Computed values

LAK on r2SCAN geometries run on low-density a-InGaZnO4 (ρ = 5.53 g/cm³), O atom (bonded to 2 Ga and 1 Zn; 3.79 Å from the defect) at an O vacancy (charge +2; the missing O was bonded to 1 In, 1 Ga and 1 Zn; nearest metals Zn at 2.4 Å, In at 2.5 Å, Ga at 2.7 Å, Zn at 3.0 Å and In at 3.2 Å) (remark: such values missed their lab check; a learned potential made the glass) finished: C_Q(¹⁷O) = 5.12 MHz
ωB97X-D3(BJ) run on transition state for formation of SiH3SiBr3 and HBr from SiBr4 and SiH4 by homogeneous vapor-phase silylation, singlet path finished: imaginary-mode wavenumber (magnitude) = 861 cm^-1, additional inter-reactant Br–Si bond distance = 3.54 Å, Br-Si MBO (additional reactant–reactant bond) = 0.12, additional inter-reactant Si–H bond distance = 1.66 Å, Si-H MBO (additional reactant–reactant bond) = 0.34, sum of Hirshfeld charges on the atoms of the first reactant = -0.18 e
DFT-PBEsol run on vacancy-compensated Y-doped zinc-blende Zn0.67Mg0.33O (Y on 8.33% and vacancies on 4.17% of cation sites), stress-free, one quasi-random Zn26Mg16Y4O48 cell (remark: not checked against measurements) finished: energy difference from the wurtzite phase, E − E_wurtzite = 24.9 meV per formula unit
PBE0-D3(BJ)/SMD//B3LYP-D4 run on aqueous cleavage of the In-O bond of In(OH)2(H2O)-OGa(OH)2(H2O) (a cluster model of an oxide of In, Ga, Zn or Sn, such as IGZO or ITO) by H3PO4, 3 further explicit waters, etchant at 1 mol/L, a path on which the metal first binds the new group (remark: this method missed its lab check; includes the metal's uptake of water; the metal may hold too few waters; forms with a further bridge, which can be much lower, were left out) finished: Gibbs free energy of the reactant complex relative to the separated reactants at 25 °C = -80.7 kJ mol⁻¹, Gibbs free energy of the first transition state (In-O bond formation) relative to the separated reactants at 25 °C = -48.9 kJ mol⁻¹, Gibbs free energy of the first intermediate (bond intact, new non-water ligand on the metal) relative to the separated reactants at 25 °C = -64.9 kJ mol⁻¹, ΔG‡ of TS2 (2 H transfers) measured from the separated reactants at 25 °C = -64.6 kJ mol⁻¹, second-intermediate free energy referenced to the free reactants (bond not yet broken, entering group other than water bonded to the metal, 25 °C) = -89.3 kJ mol⁻¹, ΔG(TS3, In–O cleavage) vs. separated reactants at 25 °C = -50.0 kJ mol⁻¹
r2SCAN+rVV10 run on otherwise H-covered Si(110), band of the Si-H stretch of SiH bonded to Si (one mode per cell) at the reacting site after the step SiH2CH3* → SiH* + CH4(g) (at two bonded surface atoms (Si-SiH2CH3 and Si-H)), 1.3 nm² cell (remark: the product may have lower forms) finished: wave number (harmonic) = 2021 cm^-1, fundamental frequency in the Morse oscillator model = 1942 cm^-1, vibrational wavenumber in the harmonic approximation with hydrogen exchanged for deuterium = 1453 cm^-1
rev-vdW-DF2//r2SCAN+rVV10 run on Cl-adsorbed cubic TaN(100) (θ = 5.2 Cl/nm², initially adsorbate-free surface), removal of one surface atom as TaCl(g), 0.77 nm² cell (remark: not checked against measurements; an upper bound; r2SCAN+rVV10's magnetism here may be an artefact; the starting surface has a lower form) finished: lowest removal energy found among the sites, with any ligands supplied by the surface = 8.51 eV
rev-vdW-DF2 run on CHCHCHCHCH on Si-terminated Mo5Si3(110) finished: q_ads (Bader) = -1.51 e, work-function difference between the surface with and without the adsorbate, one adsorbate per 1.01 nm² = -0.52 eV, highest harmonic wavenumber of the adsorbate = 2999 cm^-1
r2SCAN+rVV10 run on free-standing ZrO2 slab (parent phase: polar orthorhombic Pca21, orientation: (011), cation layers: 8), polar axis c, with 1 × (F⁻ added on the positive face and H⁺ added on the negative face) per 38 Å² cell (remark: not checked against measurements) finished: mean Bader charge of the cations in cation layer 1 from the face the polarization points toward = 2.65 e, mean Bader charge of the cations in cation layer 2 from the face the polarization points toward = 2.66 e, mean Bader charge of the cations in cation layer 3 from the face the polarization points toward = 2.68 e, mean Bader charge of the cations in cation layer 4 from the face the polarization points toward = 2.67 e, mean Bader charge of the cations in cation layer 5 from the face the polarization points toward = 2.68 e, mean Bader charge of the cations in cation layer 6 from the face the polarization points toward = 2.68 e
r2SCAN+rVV10//rev-vdW-DF2 run on reaction TiCl4(g) + SiCl4(g) + 4 H2(g) → TiSi(s) + 8 HCl(g) (remark: this method missed its lab check, putting depositions too far uphill) finished: ΔE_rxn (electronic) = 6.54 eV, ΔG at 200 °C with each gas at 1 bar = 5.08 eV, ΔG at 300 °C with each gas at 1 bar = 4.77 eV, ΔG at 400 °C with each gas at 1 bar = 4.47 eV
ωB97X-D3(BJ) run on gaseous ZrCl(NMe2)⁻, doublet, anion of: chloro(dimethylamido)zirconium finished: stockholder (Hirshfeld) charge on Zr = -0.21 e, stockholder (Hirshfeld) charge on Cl = -0.39 e, partial charge of the N(CH₃)₂ ligand by Hirshfeld partitioning = -0.39 e, Zr Hirshfeld spin population = 0.97, Cl Hirshfeld spin population = 0.01, Hirshfeld spin population of the NMe2 group = 0.01
rev-vdW-DF2 run on AlH3/W(110) finished: zero-point energy change on adsorption (ΔZPE) = 0.08 eV, q_ads (Bader) = -0.15 e, work-function difference between the surface with and without the adsorbate, one adsorbate per 1.14 nm² = 0.08 eV, highest harmonic wavenumber of the adsorbate = 1897 cm^-1
PBE0-D3(BJ) run on gas-phase reaction Sn(NHtBu)4 → Sn(NHtBu)3 + NHtBu (remark: not checked against measurements) finished: enthalpy of bond dissociation at 298 K = 254.4 kJ mol⁻¹, ΔS_rxn at 298 K and 1 bar = 210 J/(mol K)
ωB97M-V//ωB97X-D3(BJ) run on formation of PtCl(CO)2 and CH3Cl from PtCl2(CO)2 and CH3 via gas-phase abstraction (remark: this method missed its lab check on transition metals' reaction enthalpies; strong spin-orbit coupling is left out) finished: H(products) − H(reactants) at 298 K = -35.1 kJ mol⁻¹, reaction Gibbs free energy (T = 100 °C, p = 1 bar) = -46.2 kJ mol⁻¹, reaction Gibbs free energy (T = 200 °C, p = 1 bar) = -48.7 kJ mol⁻¹, reaction Gibbs free energy (T = 300 °C, p = 1 bar) = -50.8 kJ mol⁻¹, reaction Gibbs free energy (T = 400 °C, p = 1 bar) = -52.7 kJ mol⁻¹
r2SCAN-D4//ωB97X-D3(BJ) run on dissociative electron ionisation of an isolated CFBrI molecule giving neutral CBrI, F⁺ and 2 outgoing electrons (remark: not checked against measurements) finished: thermochemical threshold at 0 K = 21.97 eV
r2SCAN+rVV10 run on HCl adsorbed on bare TiN(111), ending in Ti, coverage 1.08 per nm², intact (remark: the slab's magnetism is unchecked; the slab's magnetism is probably much exaggerated; at best metastable, as a reacted form is lower in r2SCAN+rVV10) finished: E_def(surface) = 0.02 eV, energy cost of distorting the adsorbate from its free geometry to its adsorbed geometry = 0.01 eV, interaction energy of the deformed adsorbate and surface = -0.44 eV, adsorption energy contribution from nonlocal vdW correlation = -0.15 eV, ΔE_ZPE on adsorption = 0.02 eV, highest harmonic vibrational frequency of the adsorbate = 2646 cm^-1
ωB97X-D3(BJ) run on gaseous Si(vinyl)3⁺, singlet, cation of: trivinylsilicon finished: stockholder (Hirshfeld) charge on Si = 0.61 e, Hirshfeld charge on each vinyl ligand = 0.13 e